DFT results

Crystal  Symmetry  Method  V/N [Å³ per atom]
CaIrAs  I41md  r2SCAN meta-GGA  21.0
Cu₂Au₈Zn₃  #65  r2SCAN meta-GGA  17.3
La2Ni3Zn5  P-4m2  r2SCAN meta-GGA  17.6
La₃Pd₇Si₄  #12  r2SCAN meta-GGA  18.6
Ti₃AgC  #221  r2SCAN meta-GGA  14.7
TaNbW  #42  r2SCAN meta-GGA  17.2
Hf₃Zr₂NbN₆  #12  r2SCAN meta-GGA  11.6
Ti₂CoGa₃  #194  r2SCAN meta-GGA  14.4